Computed values

ZnInSb2Se4S2 (space group P21/m) by r²SCAN+rVV10 -> shear modulus 11 GPa, Young's modulus 30 GPa
La6SnTe7 (space group R3) by r²SCAN+rVV10 -> shear modulus 31 GPa, Young's modulus 79 GPa
Th2Hf3 (space group Pbcm) by DFT (r2SCAN) -> energy of formation 0.0 eV per atom
Ce3CBi (space group Pm-3m) by r²SCAN+rVV10 -> density 8.42 g/cm³, cohesive energy 5.27 eV/atom, states at Fermi level 1.569 per eV per atom
Ba2(SO4)2·H2O (space group P1) by DFT (r2SCAN) -> density 3.50 g/cm³, cohesive energy 4.78 eV/atom
W2IrN (space group P-6m2), (20-21) surface by DFT (r2SCAN) -> surface energy 3.2 J/m²
ordered In0.5Al0.5N (space group Pna21) by r²SCAN+rVV10 -> energy of formation -0.9 eV per atom
Co2Ni5Ga4Sb4 (space group R-3m) by DFT (r2SCAN) -> shear modulus 66 GPa, Young's modulus 170 GPa
NiMo13S26 (space group R3), (0001) surface, no spin by r²SCAN+rVV10 -> surface energy 0.3 J/m²
Co2TaAl (space group P4/mmm) by DFT (r2SCAN) -> computed band gap 0.0 eV
Ni2ZnGe3 (space group P-4m2) by DFT (r2SCAN) -> energy of formation -0.2 eV per atom
TlCrTeO6 (space group P-31c) by DFT (r2SCAN) -> density 7.35 g/cm³, energy above competing phases -2 meV/atom, cohesive energy 4.18 eV/atom
CuAlSi2As4 (space group I-4) by DFT (r2SCAN) -> density 4.40 g/cm³, energy above competing phases -7 meV/atom, cohesive energy 3.78 eV/atom
Hf3P2S2 (space group Cmmm), (0 1 0) surface by DFT (r2SCAN) -> adsorption energy of whole NH3 in r2SCAN -1.30 eV
BaSrSF2 (space group P3m1) by DFT (r2SCAN) -> density 4.30 g/cm³, energy above competing phases 41 meV/atom, cohesive energy 5.17 eV/atom
Be7C2N2 (space group Pmma) by DFT (r2SCAN) -> bulk modulus 211 GPa
Sr7NdAl4Ta4O24 (space group P-43m) by DFT (r2SCAN) -> bulk modulus 191 GPa
Mg5CdO6 (space group C2/m), neutral O vacancy (V_O) by DFT (r2SCAN) -> change of the net moment by a vacancy 0.00 μB
ZrZnGa2 (space group I4/mmm) by DFT (r2SCAN) -> density 7.28 g/cm³, energy above competing phases 57 meV/atom, cohesive energy 3.68 eV/atom, states at Fermi level 0.32 per eV per atom
Ni4ZnGa6Ge2 (space group R-3m), (01-12) surface, no spin by DFT (r2SCAN) -> surface energy 1.0 J/m²
SrHfN2 (space group P4/nmm) by hybrid DFT (HSE06) -> computed least direct gap 2.59 eV, computed band gap with spin-orbit coupling 2.51 eV
In2AlP3 (space group Imm2) by DFT (r2SCAN) -> electronic permittivity by r2SCAN 8.70
ZnSc2Se4 (space group Pnma), (001) surface by DFT (r2SCAN) -> surface energy 0.6 J/m²
ZnGaSbTe (space group Pmn21) by G₀W₀@r²SCAN (with r²SCAN's spin-orbit coupling added) -> computed least direct gap by G0W0 with spin-orbit coupling 1.35 eV, computed excess of the least direct gap over the band gap by G0W0 with spin-orbit coupling 0.00 eV